DFT results

crystal & symmetry & theory & result \\
\hline
In2WO6 & P42/mnm & DFT (LDA) & D_calc 7.83 g/cm3; E_hull (compound itself excluded from the hull) 33 meV/atom \\
La2WO6 & C2/c & DFT (r2SCAN) & D_calc 7.00 g/cm3; E_hull (compound itself excluded from the hull) -42 meV/atom; cohesive energy (E_coh) 6.93 eV per atom \\
SmOs2Si2 & I4/mmm & DFT (r2SCAN) & D_calc 11.43 g/cm3; E_hull (compound itself excluded from the hull) -111 meV/atom; electronic density of states at the Fermi level N(EF) 0.49 per eV per atom \\
Ga3Si4S3 & P-3m1 & optB86b-vdW & D_calc 3.23 g/cm3; E_hull (compound itself excluded from the hull) 25 meV/atom \\
Li4MgZn2S5 & P-4m2 & DFT (r2SCAN) & D_calc 2.66 g/cm3; cohesive energy (E_coh) 3.48 eV per atom \\
Ni3CuZn4 & I4/mmm & DFT (r2SCAN) & D_calc 8.84 g/cm3; E_hull (compound itself excluded from the hull) 5 meV/atom; cohesive energy (E_coh) 3.18 eV per atom; electronic density of states at the Fermi level N(EF) 0.31 per eV per atom \\
NaSr2Ir6Be2B4 & Fddd & DFT (r2SCAN) & D_calc 10.06 g/cm3; E_hull (compound itself excluded from the hull) 114 meV/atom; cohesive energy (E_coh) 5.84 eV per atom; electronic density of states at the Fermi level N(EF) 0.24 per eV per atom \\
Pa2CuAu3 & Imm2 & DFT (r2SCAN) & D_calc 15.40 g/cm3; E_hull (compound itself excluded from the hull) 4 meV/atom; cohesive energy (E_coh) 4.96 eV per atom; electronic density of states at the Fermi level N(EF) 0.37 per eV per atom \\
Heusler TiMnCo2 & - & DFT (r2SCAN) & D_calc 7.33 g/cm3; E_hull (compound itself excluded from the hull) -27 meV/atom; cohesive energy (E_coh) 4.70 eV per atom; electronic density of states at the Fermi level N(EF) 0.36 per eV per atom \\
Ba3LaPd4 & P21/m & DFT (r2SCAN) & D_calc 6.88 g/cm3; E_hull (compound itself excluded from the hull) 14 meV/atom; cohesive energy (E_coh) 3.95 eV per atom; electronic density of states at the Fermi level N(EF) 0.41 per eV per atom \\
SbO(AsO4) & P212121 & r²SCAN+D4 & D_calc 4.67 g/cm3; E_hull (compound itself excluded from the hull) -61 meV/atom \\
RbScAl4CTeSe5 & Cm & r²SCAN+rVV10 & D_calc 4.16 g/cm3; cohesive energy (E_coh) 4.44 eV per atom \\
Mn3TiN4 & I-42m & DFT (r2SCAN) & D_calc 4.89 g/cm3; E_hull (compound itself excluded from the hull) 112 meV/atom; cohesive energy (E_coh) 5.01 eV per atom; electronic density of states at the Fermi level N(EF) 0.30 per eV per atom \\
Cu2NiSi & P21/m & DFT (r2SCAN) & D_calc 7.95 g/cm3; E_hull (compound itself excluded from the hull) 50 meV/atom; cohesive energy (E_coh) 4.48 eV per atom; electronic density of states at the Fermi level N(EF) 0.36 per eV per atom \\
Mg4NbRh4Zn & Cmmm & DFT (r2SCAN) & D_calc 6.94 g/cm3; E_hull (compound itself excluded from the hull) 28 meV/atom; cohesive energy (E_coh) 4.16 eV per atom; electronic density of states at the Fermi level N(EF) 0.23 per eV per atom \\
LuHfO3Br & P21/c & DFT (r2SCAN) & D_calc 8.36 g/cm3; E_hull (compound itself excluded from the hull) 36 meV/atom; cohesive energy (E_coh) 6.87 eV per atom \\
Li2Co5O10 & C2/m & DFT (r2SCAN) & D_calc 4.81 g/cm3; E_hull (compound itself excluded from the hull) 45 meV/atom; cohesive energy (E_coh) 4.65 eV per atom \\
BeGeN2 & P-4m2 & DFT (r2SCAN) & D_calc 4.95 g/cm3; cohesive energy (E_coh) 5.08 eV per atom \\
NaNd2Co2Si2 & I4/mmm & DFT (PBEsol) & D_calc 5.42 g/cm3; E_hull (compound itself excluded from the hull) 31 meV/atom; electronic density of states at the Fermi level N(EF) 0.76 per eV per atom \\
NaMgHf2B6 & P-3m1 & DFT (r2SCAN) & D_calc 6.65 g/cm3; cohesive energy (E_coh) 5.89 eV per atom; electronic density of states at the Fermi level N(EF) 0.135 per eV per atom \\
HfTi2O6 & C2/m & r²SCAN+rVV10 & D_calc 5.58 g/cm3; E_hull (compound itself excluded from the hull) 61 meV/atom; cohesive energy (E_coh) 7.22 eV per atom \\
Ta3W2Sb2 & I4/mmm & DFT (r2SCAN) & D_calc 13.44 g/cm3; E_hull (compound itself excluded from the hull) 101 meV/atom; cohesive energy (E_coh) 6.48 eV per atom; electronic density of states at the Fermi level N(EF) 0.49 per eV per atom \\
Zr5ZnPb3 & P63/mcm & DFT (r2SCAN) & D_calc 9.57 g/cm3; E_hull (compound itself excluded from the hull) -62 meV/atom; cohesive energy (E_coh) 4.70 eV per atom; electronic density of states at the Fermi level N(EF) 0.63 per eV per atom \\
SrAl3Si & P4/nmm & DFT (r2SCAN) & D_calc 3.07 g/cm3; E_hull (compound itself excluded from the hull) 49 meV/atom; cohesive energy (E_coh) 3.71 eV per atom; electronic density of states at the Fermi level N(EF) 0.33 per eV per atom \\